{"formula": "cobalt (Co)", "sg": "P6_3/mmc, No. 194", "case": "freestanding (0001) thin film (t = 0.79 nm), 4 atomic layers, with 9.6 Cl atoms/nm² adsorbed in an ordered layer on the top face", "xc": "DFT (PBEsol)", "remark": "a lower magnetic state may have been missed", "maximum atomic magnetic moment [μB]": 1.71, "lowest site magnetic moment (largest moment taken as positive) [μB]": 0.04, "summed site magnetic moments Σm_i per 9-atom cell [μB]": 13.14}
{"formula": "triniobium aluminide (Nb3Al)", "sg": "Pm-3n, No. 223", "case": "freestanding (100) thin film (t = 1.5 nm), 11 atomic layers, both faces Al/Nb-terminated", "xc": "r2SCAN meta-GGA", "remark": "magnetic here, unlike the bulk, perhaps spuriously; functionals differ widely on its moments", "maximum atomic magnetic moment [μB]": 0.15, "lowest site magnetic moment (largest moment taken as positive) [μB]": -0.05, "summed site magnetic moments Σm_i per 23-atom cell [μB]": 0.15}
{"formula": "gallium nitride (GaN)", "sg": "P6_3mc, No. 186", "case": "(10-10) cleavage with H occupying interstitial sites on the fracture plane, wurtzite structure, 6.04 H per nm² or 1 per primitive cell of the plane, neutral cell, cut between atomic planes 1.84 Å apart, with Ga and N outermost on both sides", "xc": "r2SCAN meta-GGA", "largest magnetic moment on any atom after rigid separation by 0.25 Å [μB]": 0.16, "largest magnetic moment on any atom after rigid separation by 0.45 Å [μB]": 0.14, "largest magnetic moment on any atom after rigid separation by 0.65 Å [μB]": 0.12, "largest magnetic moment on any atom after rigid separation by 0.9 Å [μB]": 0.14, "largest magnetic moment on any atom after rigid separation by 1.4 Å [μB]": 0.21, "largest magnetic moment on any atom after rigid separation by 2.2 Å [μB]": 0.24}
{"formula": "cobalt monosilicide (CoSi)", "sg": "P2_13, No. 198", "case": "freestanding (100) thin film (t = 1.75 nm), 32 atomic layers, both faces Co/Si-terminated and cut 0.87 Å above the next Co/Si layer, with 5.2 F atoms/nm² adsorbed in an ordered layer on the top face", "xc": "r2SCAN meta-GGA", "remark": "magnetic here, unlike the bulk, perhaps spuriously; functionals differ widely on its moments", "maximum atomic magnetic moment [μB]": 0.84, "lowest site magnetic moment (largest moment taken as positive) [μB]": -0.18, "summed site magnetic moments Σm_i per 33-atom cell [μB]": 3.05}
{"formula": "dinickel silicide (Ni2Si)", "sg": "Pnma, No. 62", "case": "freestanding [100]-oriented nanowire, 0.64 nm in diameter,, 15 atoms per repeat, as Ni10Si5", "xc": "r2SCAN meta-GGA", "remark": "partly reconstructed from the ideal cut; magnetic here, unlike the bulk, perhaps spuriously; functionals differ widely on its moments", "maximum atomic magnetic moment [μB]": 0.68, "lowest site magnetic moment (largest moment taken as positive) [μB]": -0.14, "summed site magnetic moments Σm_i per 15-atom cell [μB]": 1.24}
{"formula": "molybdenum (Mo)", "sg": "Im-3m, No. 229", "case": "(100) cleavage through a layer of substitutional Cu on Mo sites, 2.52 Cu per nm² or 1 per 4 primitive cells of the plane, neutral cell, cut between atomic planes 1.58 Å apart", "xc": "r2SCAN meta-GGA", "remark": "r2SCAN probably overstates the clean faces' magnetism", "largest magnetic moment on any atom after rigid separation by 2.2 Å [μB]": 0.94, "max. atomic magnetic moment (rigid cleavage, fully separated) [μB]": 1.12}
{"formula": "platinum dialuminide (PtAl2)", "sg": "Fm-3m, No. 225", "case": "freestanding [110]-oriented nanowire, 0.76 nm in diameter,, 11 atoms per repeat, as Al7Pt4", "xc": "r2SCAN meta-GGA", "remark": "magnetic here, unlike the bulk, perhaps spuriously; another spin state competes", "maximum atomic magnetic moment [μB]": 0.03, "lowest site magnetic moment (largest moment taken as positive) [μB]": 0.01, "summed site magnetic moments Σm_i per 11-atom cell [μB]": 0.19}